| Crystal | Symmetry | Functional | Atomic volume [Å³ per atom] |
|---|---|---|---|
| trigonal ordered HgSe0.5Te0.5 | P3m1, #156 | SevenNet-0 (machine-learned potential) | 34 |